Computed values

At the r2SCAN level, Mg3Rh2In in Cmmm, no. 65 shows a nearest-neighbour Rh–In distance of 2.70 Å, a nearest-neighbour Mg–Rh distance of 2.73 Å and a nearest-neighbour Mg–In distance of 2.79 Å.
According to r2SCAN, PtCu3 in I4/mmm, no. 139 has a lightness in the CIE L*a*b* color space of 84, a CIELAB a* of 0.00, a b* coordinate in CIELAB colour space of 5 and a C* value in CIELAB color space of 5.
According to HSE06, C9H18N2O3S in P21 has a theoretical smallest direct gap of 6.30 eV and a theoretical energy gap including spin-orbit interaction of 6.26 eV.
According to r2SCAN, Nb2AlB6 in P6/mmm, no. 191 has a ρλ product along the least favorable axis of 11.9 ×10⁻¹⁶ Ω m².
According to r²SCAN + spin-orbit coupling, KCuGa2Cl8 in P-3, no. 147 has a valence-band spin splitting of 0.00 meV, a VB spin-splitting coefficient α of 0.00 eV Å, a spin-orbit-induced spin splitting in the conduction band of 0.00 meV and a linear spin-splitting coefficient of the conduction band of 0.00 eV Å.
According to r²SCAN+rVV10, Ba5AuP2O in Cmc21, no. 36 has a number of electrons in occupied 5p states per Ba atom of 5.9, a centroid of the occupied Ba 5p PDOS (E_F = 0) of -14.28 eV, a number of electrons in occupied 5d states per Au atom of 9.8, a centroid of the occupied Au 5d PDOS (E_F = 0) of -4.86 eV, a number of electrons in occupied 3p states per P atom of 4.8 and a centroid of the occupied P 3p PDOS (E_F = 0) of -2.13 eV.
According to r2SCAN, Ba4GaNbO8 in P21/c, no. 14 has a number of electrons in occupied 5p states per Ba atom of 5.9, an occupied Ba 5p band center relative to the valence band maximum of -10.45 eV, a number of electrons in occupied 4s states per Ga atom of 0.5, an occupied Ga 4s band center relative to the valence band maximum of -4.68 eV, a number of electrons in occupied 4p states per Ga atom of 0.9 and an occupied Ga 4p band center relative to the valence band maximum of -2.25 eV.
At the r2SCAN level, Y3O3Se in R-3, no. 148 shows a mean Bader charge on yttrium atoms of 2.03 e, a mean Bader charge on oxygen atoms of -1.46 e and a mean Bader charge on selenium atoms of -1.45 e.
According to r2SCAN, Sr2TlSi2 in Cmmm has a number of electrons in occupied 6s states per Tl atom of 1.7, a centroid of the occupied Tl 6s PDOS (E_F = 0) of -6.34 eV, a number of electrons in occupied 6p states per Tl atom of 2.3, a centroid of the occupied Tl 6p PDOS (E_F = 0) of -1.41 eV, a number of electrons in occupied 3p states per Si atom of 3.3 and a centroid of the occupied Si 3p PDOS (E_F = 0) of -2.68 eV.
At the r²SCAN+rVV10 level, C18H17ClFNOS in P21, no. 4 shows a mean Bader atomic volume of carbon of 9.7 Å³, a mean Bader atomic volume of hydrogen of 6.4 Å³, a mean Bader atomic volume of oxygen of 19.4 Å³, a mean Bader atomic volume of nitrogen of 13.2 Å³, a mean Bader atomic volume of sulfur of 26.0 Å³ and a mean Bader atomic volume of chlorine of 28.3 Å³.
At the r2SCAN level, TaCoIrAl in F-43m shows a magnetization of 0.41 T.
At the r2SCAN level, Mg3Pt2Cu in Cmmm, no. 65 shows a nearest-neighbour Mg–Pt distance of 2.69 Å and a nearest-neighbour Mg–Cu distance of 2.72 Å.
According to r2SCAN, PtRhF6 in P-1, no. 2 has a nearest-neighbour Rh–F distance of 1.96 Å and a nearest-neighbour Pt–F distance of 1.99 Å.
At the r²SCAN+rVV10 level, RhAsS4 in C2/m, no. 12 shows a theoretical slope of the minimum direct gap vs. ln(V/V_0) of 3.62 eV and a B of 31.4 GPa.
At the r2SCAN level, La4O3Br4 in Pmm2, no. 25 shows a conduction-band density-of-states effective mass of 1.4 m_0, an effective density of states at the conduction band edge at room temperature of 4.4e+19 cm⁻³, an energy separation to the next conduction band of 0.23 eV, a hole effective mass of 4.8 m_0, a density of states effective mass of holes of 3.8 m_0 and a hole effective density of states (Nv) at room temperature of 1.9e+20 cm⁻³.
According to r²SCAN+rVV10, the 155Gd Mössbauer spectrum of CsGdSe2 in R-3m, no. 166 has a Gd Mössbauer isomer shift with respect to a source in SmPd3 of 0.53 mm/s, an e²qQ for Gd of 1.57 mm/s, a principal EFG component V_zz at the Gd site of 3.56 ×10²¹ V/m² and a quadrupole asymmetry parameter for gadolinium of 0.01.